Calculations on C_O in rhombohedral BaTiO3 with HSE06 (remark: this charge state isn't settled) yield a shortest C–O separation, defect charge +6 of 1.27 angstrom, a displacement of C from the lattice site in charge state +6 of 2.97 angstrom, a shortest C–O separation, defect charge +4 of 1.27 angstrom, a displacement of C from the lattice site in charge state +4 of 0.93 angstrom, a shortest C–O separation, defect charge +1 of 1.37 angstrom and a displacement of C from the lattice site in charge state +1 of 0.29 angstrom.
With r2SCAN, we obtain for antipolar orthorhombic (Pbca) HfO2 with Ce on 6.25% of the cation sites, with the dopants filling adjacent cation planes in turn, normal to the polar phase's c axis (stress-free, Hf30Ce2O64 cell) (remark: not checked against measurements) a total energy relative to the ferroelectric orthorhombic phase (Pca21) of -12.8 meV per formula unit.
With RPBE + harmonic transition-state theory on rescaled rev-vdW-DF2 geometries and vibrations, we obtain for the inward N diffusion step at the Al3Sc(111) surface terminated by Al and Sc (1.1 N atoms/nm², from its most stable site on the surface to that up to 2.15 Å deep) (remark: not checked against measurements) a decadic logarithm of the 200 °C rate coefficient in s⁻¹ of 7.8, a decadic logarithm of the 300 °C rate coefficient in s⁻¹ of 8.7 and a decadic logarithm of the 400 °C rate coefficient in s⁻¹ of 9.4.
With r2SCAN, we obtain for Si substituting for Co at the coincidence interface of Si-terminated CoSi2(111) with N-terminated wurtzite AlN(000-1) (substituting on the most compressed Co site, one antisite atom per 1.10 nm², matched at 9:13 surface cells, rotated by 13.9°, AlN strained by 0.7% and 0.7%) (remark: not checked against measurements; an idealized interface, with no sites tried inside the AlN) a segregation energy from substitutional solution in the CoSi2 bulk (negative when the solute is bound) of 0.89 eV.
Calculations on the unimolecular dissociation pathway Al(NCO)2⁻ → NCO⁻ + Al(NCO) in vacuum with ωB97M-V//ωB97X-D3(BJ) (remark: not checked against measurements) yield a dissociation energy at 0 K of 2.00 eV.
Calculations on the C_Ti defect 2.2 Å below the Ti(0001) surface with r²SCAN+rVV10 on rescaled rev-vdW-DF2 geometries (remark: the same calculation in rev-vdW-DF2 missed its lab check on pure metals; magnetic, but relaxed without spin; a whole plane shifted sideways, so it may depend on the slab's size; metastable, as a structure with a displaced host atom lies over 1 eV lower; reference state: metastable, as a structure with a displaced host atom lies over 1 eV lower) yield a segregation energy E_seg with respect to the same type of site at a depth of 4.5 Å (negative if this site is favoured) of -0.53 eV.
Calculations on an isolated pair of neutral Ar and K atoms (lowest electronic state found, relative to the separate atoms) with scalar-relativistic CCSD(T) (remark: not checked against measurements) yield an interatomic potential at 1 Å of 96.65 eV, an interatomic potential at 1.1 Å of 67.98 eV, an interatomic potential at 1.2 Å of 50.16 eV, an interatomic potential at 1.3 Å of 38.24 eV, an interatomic potential at 1.4 Å of 28.11 eV and an interatomic potential at 1.5 Å of 20.74 eV.
Calculations on the gas-phase dissociation As2H4 → AsH2AsH + H (parent molecule: diarsane) with B2GP-PLYP-D3(BJ)//ωB97X-D3(BJ) (remark: not checked against measurements) yield a dissociation energy at 0 K of 2.96 eV.
Calculations on titanium silicide (TiSi2) (Fddd, #70) (C54 structure, axes b < a < c, in shear on (001) along [100], other stresses relaxed) with r2SCAN yield a ρv² of the slowest elastic wave under 21% shear strain of 37.2 GPa.
With r2SCAN, we obtain for an O atom (bonded to 1 Ga and 2 Zn; 3.40 Å from the defect) at interstitial H (charge -1; as H on metal; nearest metals Zn at 1.7 Å, Zn at 1.7 Å, Zn at 2.9 Å, Ga at 3.0 Å and Zn at 3.3 Å) in amorphous In-Ga-Zn oxide (In:Ga:Zn = 1:3:6) (remark: such values missed their lab check; a learned potential made the glass; usually not the lowest form at this charge; includes a lasting rearrangement of the glass; the sign means little, as η is near 1) a ¹⁷O NMR quadrupolar coupling parameter C_Q of -4.13 MHz and an EFG asymmetry parameter η of 0.99.
Calculations on Pb segregated to a substitutional site at the Σ5 (210)[001] STGB in fcc Al (one Pb atom per 0.18 nm² of boundary, pulled along its normal at 0 K with the lateral lattice held, 32-site bicrystal 4.0 Å across at its narrowest with boundaries 15 Å apart, strain counted from the clean bicrystal's length, tension positive) with RPBE (remark: not fully relaxed) yield a σ_n at ε = 17.25% of 2.9 GPa and a σ_n at ε = 18% of 2.5 GPa.
With rev-vdW-DF2, we obtain for a bilayer of α-In2Se3-type Ga2S3 (fourfold side down) on α-In2Se3-type Ga2S3 (fourfold side up) in AcBbA CbBaC stacking (sites lettered from the bottom, anions in capitals) (remark: not checked against measurements) a computed E_gap of 1.5 eV.